Computed values

compound, system, functional, remark, result
tetragonal P42/nmc HfO2 with Sr substituting 3.12% of the cation sites and charge-compensating vacancies on 1.56% of the O sites, "in-plane cell vectors of the polar phase's (001) plane scaled by -2% biaxial strain, own orientation of lowest energy, one special quasi-random Hf31SrO63 cell", r²SCAN+rVV10, "the tetragonal cell is distorted, and is tetragonal only on average", average Bader charge per Sr atom 1.60 e; average Bader charge per Hf atom 2.73 e; average Bader charge per O atom -1.37 e
tetragonal P42/nmc ZrO2 with Sr substituting 3.12% of the cation sites and charge-compensating vacancies on 1.56% of the O sites, "in-plane cell vectors of the polar phase's (111) plane scaled by -1% biaxial strain, own orientation of lowest energy, one special quasi-random Zr31SrO63 cell", r²SCAN+rVV10, -, average Bader charge per Sr atom 1.59 e; average Bader charge per Zr atom 2.69 e; average Bader charge per O atom -1.35 e
polar orthorhombic (Pca21) HfO2 with Sr on 6.25% of the cation sites and compensating vacancies on 3.12% of the O sites, "(001) film at +2% biaxial strain, one quasi-random Hf30Sr2O62 cell", r²SCAN+rVV10, -, average Bader charge per Sr atom 1.60 e; average Bader charge per Hf atom 2.72 e; average Bader charge per O atom -1.37 e
tetragonal (P42/nmc) ZrO2 with Sr on 9.38% of the cation sites and compensating vacancies on 4.69% of the O sites, "stress-free, one quasi-random Zr29Sr3O61 cell", r²SCAN+rVV10, "the tetragonal cell is distorted, and is tetragonal only on average; nearer to cubic than to tetragonal", average Bader charge per Sr atom 1.60 e; average Bader charge per Zr atom 2.69 e; average Bader charge per O atom -1.35 e
tetragonal (P42/nmc) ZrO2 with Sr on 6.25% of the cation sites and compensating vacancies on 3.12% of the O sites, "stress-free, one quasi-random Zr30Sr2O62 cell", r²SCAN+rVV10, -, average Bader charge per Sr atom 1.59 e; average Bader charge per Zr atom 2.69 e; average Bader charge per O atom -1.35 e